DFT results

PET-MAD-S 1.6 (machine-learned potential) predicts that VPtAl (F-43m) has a wavenumber of the lowest-lying optical phonon at the Brillouin zone centre (negative if imaginary) of 226.5 1/cm.
DD-RSH-CAM predicts that Mg2SiO4 (P-3m1) ((0001) plane strained biaxially by +3%) has a computed E_g of 8.84 eV. When unstrained Mg2SiO4 (forsterite, Pnma) is measured, the band gap is 8.7 eV (300 K, normal-incidence specular reflectance).